First-principles data

cubic K₂PdCl₆(111)/rhombohedral Bi₂Te₃(0001); r2SCAN+rVV10 with HSE06 band edges; hole barrier from K₂PdCl₆ into Bi₂Te₃ -1.79 eV; electron barrier from Bi₂Te₃ into K₂PdCl₆ 0.26 eV
Cs₂Au₂P₂S₆ (space group C2/m), Mössbauer hyperfine parameters of 197Au; r2SCAN+rVV10; Au quadrupole splitting -5.73 mm/s; V_zz(Au) -54.0 ×10²¹ V/m²; EFG asymmetry parameter η at the Au site 0.07
YPtCuSi2 (space group P4/nmm); r²SCAN; V_zz(Pt) -4.03 ×10²¹ V/m²; EFG asymmetry parameter η at the Pt site 0.00
Pd6AuZn (space group C2/m); r²SCAN; V_zz(Au) -1.54 ×10²¹ V/m²; EFG asymmetry parameter η at the Au site 0.61; magnitude of e²qQ/h at the Au site 20.4 MHz; highest pure quadrupole resonance frequency of gold 10.8 MHz
tetradymite-type Sb₂Te₂Se; revTPSS; lattice parameter a 4.188 Å; c 30.455 Å; vs experiment: a = 4.188, c = 29.937 Å (tetradymite type)
La₂AuSb₄ (space group P4̄m2), Mössbauer hyperfine parameters of 197Au; r2SCAN+rVV10; Au quadrupole splitting 0.67 mm/s; V_zz(Au) 6.29 ×10²¹ V/m²; EFG asymmetry parameter η at the Au site 0.00
LaIrSi (space group P6₃/mmc); r²SCAN; magnitude of e²qQ/h at the Ir site 432 MHz; highest pure quadrupole resonance frequency of iridium 216 MHz
Yb₂MnH₆ (space group Fm3̄m); r²SCAN; 5d orbital population per Yb atom (occupied states) 1.8; Yb 5d-band center vs. E_F (occupied states) -4.23 eV; 4f orbital population per Yb atom (occupied states) 13.5; Yb 4f-band center vs. E_F (occupied states) -0.99 eV; 3d orbital population per Mn atom (occupied states) 6.2; Mn 3d-band center vs. E_F (occupied states) -1.13 eV